a-Al0.5Ta0.5O1.45N0.36/4H-SiC gate stack | r²SCAN with hybrid band edges (remark: a learned potential made the glass) | hole barrier height: 1.62 eV
TiTl on a-ZrO2 | r²SCAN with HSE06 band edges (remark: a learned potential made the glass; doubtful) | p-type Schottky barrier height: 4.10 eV
HfTa on amorphous SiO2 | r²SCAN with HSE06 band edges (remark: a learned potential made the glass; doubtful) | p-type Schottky barrier height: 5.43 eV
CuTi on a-HfO2 | r²SCAN with HSE06 band edges (remark: a learned potential made the glass; doubtful) | p-type Schottky barrier height: 4.17 eV